First-principles data

| crystal | symmetry | case | method | remark | result |
|---|---|---|---|---|---|
| Cu(110) + 11.2 H/nm² (adsorbed on the bare surface) | - | surface area of 0.72 nm² per cell | r2SCAN+rVV10 | this method missed its lab check on level shifts | φ 5.25 eV; work function change relative to the unmodified surface 0.71 eV |
| Mo (molybdenum) | No. 229 | freestanding 2.9-nm-thick (110)-oriented thin film, thickness: 13 atomic layers, adsorbate: N (ordered, top side only), coverage: 7.1 atoms/nm² | RPBE on rescaled r2SCAN geometries | this method missed its lab check on elements' work functions | work function Φ averaged over both faces 4.86 eV |
| Au (gold) | No. 225 | freestanding 1.24-nm-thick (100)-oriented thin film, 6 monolayers | PBEsol on rescaled r2SCAN geometries | this method missed its lab check on elements' work functions | WF 5.19 eV |
| Ir (iridium) | No. 225 | unsupported Ø 0.84 nm nanowire with [100] axial orientation, made, 15 atoms per unit cell | PBEsol on rescaled r2SCAN geometries | this method missed its lab check on elements' work functions; the relaxation wasn't fully converged | WF 5.08 eV |
| RuAl (ruthenium aluminide) | No. 221 | freestanding 0.75-nm-thick (100)-oriented thin film, 5 atomic layers, Al-terminated on both sides, ordered Cl adlayer of 5.6 atoms/nm² on the top surface | DFT-r2SCAN | this method missed its lab check on elements' work functions | work function Φ averaged over both faces 4.65 eV |
| Ru | P63/mmc | free-standing 0.62 nm diameter [2-1-10] nanowire, 6 atoms per repeat | DFT-r2SCAN | this method missed its lab check on elements' work functions; magnetic here, unlike the bulk, perhaps spuriously | WF 4.34 eV |
| initially bare Al(100), after adsorbing 0.8 Cl per nm² | - | 1.27 nm² cell | r2SCAN+rVV10 | this method missed its lab check on level shifts | φ 4.46 eV; work function change relative to the unmodified surface 0.04 eV |
| adlayer of Cp on Al-terminated Al₃Ta(110) | - | in-plane cell area 1.4 nm² | rev-vdW-DF2 | a forced packing, past saturation | work function for an areal density of 5.0 adsorbates per nm² 4.16 eV |
| C₆H₆(ads) layer on hex-MoSi₂(101̄1) (Si-term.) | - | in-plane cell area 1.07 nm² | rev-vdW-DF2 | - | work function for an areal density of 1.9 adsorbates per nm² 4.12 eV; average net Bader charge on each adsorbate at 1.9 nm^-2 -1.63 e |
| single Li atom on freestanding 1T-TiS₂ monolayer with one S vacancy in the top S layer | - | adatom arriving from the upper side, at its relaxed position, 47-atom periodic layer | r2SCAN+rVV10 | - | WF, atom side 5.08 eV |
| atomic hydrogen adsorbed as a layer on Al/Co-terminated CoAl(110) | - | in-plane cell area 0.91 nm² | rev-vdW-DF2 | - | work function for an areal density of 8.8 adsorbates per nm² 4.77 eV; average net Bader charge on each adsorbate at 8.8 nm^-2 -0.42 e; work function for an areal density of 13.2 adsorbates per nm² 4.58 eV; average net Bader charge on each adsorbate at 13.2 nm^-2 -0.43 e; work function for an areal density of 15.4 adsorbates per nm² 4.48 eV; average net Bader charge on each adsorbate at 15.4 nm^-2 -0.42 e |
| CHC on Al₃Sc(111) with mixed Al/Sc termination | - | in-plane cell area 1.16 nm² | rev-vdW-DF2 | the surface itself rearranges; lies above a mixture of thinner and denser layers in rev-vdW-DF2 | work function for an areal density of 5.2 adsorbates per nm² 3.98 eV; work function for an areal density of 8.6 adsorbates per nm² 4.10 eV |